compound; symmetry; observed; functional; remark; net spin moment [μB per atom]
SnBr2; P63/m, hexagonal; -; r²SCAN+rVV10; -; 0.0
RaThTi2O6; P21, monoclinic; -; r²SCAN+U; -; 0.2
CrXeF6; P21/c, monoclinic; -; r²SCAN+U+rVV10; -; 0.0
AuCu3-type LaPb3; -; -; PBE; -; 0.0
NaCu2Mo2Cl9; P-6, hexagonal; -; r2SCAN; -; 0.3
Si2Br5; P-1, triclinic; -; r²SCAN+D4; -; 0.0
ZrPtAl; P-6m2; -; r2SCAN; -; 0.0
AgCaYTe3; R3m, rhombohedral; -; r2SCAN; -; 0.0
K2S2; P-62m, hexagonal; -; HSEsol; -; 0.0
CsLaIrO6; P312, trigonal; -; PBE; -; 0.0
cubic LaTiO3; -; LaTiO3 (phase not stated): saturation moment per atom = 0.0014 μB (polycrystal, 4.2 K, weak ferromagnet, approximate value); PBE; -; 0.0
PrMnGeO5; P-1; -; r²SCAN+U; 4f moments left out; 0.0
LiCr2VO6; R3, rhombohedral; -; PBE; -; 0.0
layered Li2MnO3; -; -; PBE+U; the magnetic order is undecided; 0.5
AgFeIn4O8; F-43m, cubic; -; r²SCAN+U; -; 0.0
Zr3N2Se2Br2; R-3m, rhombohedral; -; r²SCAN+rVV10; -; 0.0
Mg3TeO6; R3, rhombohedral; -; r²SCAN+rVV10; -; 0.0
hexagonal Rb2MnF6; -; -; r²SCAN+U+rVV10; the magnetic order is undecided; 0.3
MoFe3B2; Fmm2, orthorhombic; -; r2SCAN; -; 0.0
FeNiGe; P63/mmc, hexagonal; -; r2SCAN; -; 0.0
MgWN2; P63/mmc; -; r²SCAN+rVV10; -; 0.0
MnAs2O7; C2; -; r²SCAN+U; -; 0.0
Cr3Zr4S8; P-3m1, trigonal; -; r2SCAN; -; 0.8
Ac2MgVO6; R-3, rhombohedral; -; r²SCAN+U; -; 0.1
NiIn2Sn; Cmcm; -; r2SCAN; -; 0.0
HgBO2; P-1, triclinic; -; r²SCAN+rVV10; -; 0.0
Lu3BiO4Cl4; P4mm, tetragonal; -; r²SCAN+rVV10; -; 0.0
Ra2BiI; Amm2, orthorhombic; -; r²SCAN+rVV10; -; 0.0
InTeI; Pmn21; -; r²SCAN+rVV10; -; 0.0
Mg5GeSb2; R-3m, rhombohedral; -; r2SCAN; -; 0.0
SiAs2; Pnnm; -; r²SCAN+rVV10; -; 0.0
NiV2F12; R-3, rhombohedral; -; r²SCAN+U; the magnetic order is undecided; 0.0